First-principles data

## ordered TiIn0.5Al0.5 [P4/mmm]
PBEsol results
elastic constant C13: 75.60 GPa
elastic constant C33: 183.1 GPa
elastic constant C44: 93.54 GPa
Poisson's ratio (Hill average): 0.257
longitudinal speed of sound in a polycrystal: 5.923 km/s
transverse speed of sound in a polycrystal: 3.387 km/s

## ZnMgSr [P-6m2]
r2SCAN results
elastic constant C13: 21.07 GPa
elastic constant C33: 29.47 GPa
elastic constant C44: 18.35 GPa
Poisson's ratio (Hill average): 0.306
longitudinal speed of sound in a polycrystal: 3.668 km/s
transverse speed of sound in a polycrystal: 1.940 km/s

## InAgMg2Se4 [I-42m]
PBEsol results
elastic constant C13: 44.06 GPa
elastic constant C33: 58.07 GPa
elastic constant C44: 20.28 GPa
Poisson's ratio (Hill average): 0.370

## Ir8Fe [I4/mmm]
PBEsol results
elastic constant C13: 237.0 GPa
elastic constant C33: 589.3 GPa
elastic constant C44: 268.4 GPa
largest spin moment on one atom: 2.059 μB
Poisson's ratio (Hill average): 0.236
longitudinal speed of sound in a polycrystal: 5.542 km/s

## GaRhRuTa [I-4m2]
PBEsol results
elastic constant C13: 203.0 GPa
elastic constant C33: 365.3 GPa
elastic constant C44: 111.6 GPa
Poisson's ratio (Hill average): 0.324
longitudinal speed of sound in a polycrystal: 5.450 km/s
transverse speed of sound in a polycrystal: 2.784 km/s

## Ru7Ni3 [P-6m2]
PBEsol results
elastic constant C13: 173.2 GPa
elastic constant C33: 517.5 GPa
elastic constant C44: 129.8 GPa
largest spin moment on one atom: 0.557 μB
Poisson's ratio (Hill average): 0.281

## Mn4NbZr [P-3m1]
PBEsol results
elastic constant C13: 166.8 GPa
elastic constant C33: 338.6 GPa
elastic constant C44: 56.14 GPa
largest spin moment on one atom: 0.430 μB
Poisson's ratio (Hill average): 0.381
longitudinal speed of sound in a polycrystal: 5.963 km/s

## TiNa2TeO6 [R-3]
PBEsol results
elastic constant C13: 84.47 GPa
elastic constant C33: 265.0 GPa
elastic constant C44: 57.40 GPa
Poisson's ratio (Hill average): 0.277
longitudinal speed of sound in a polycrystal: 7.327 km/s
transverse speed of sound in a polycrystal: 4.070 km/s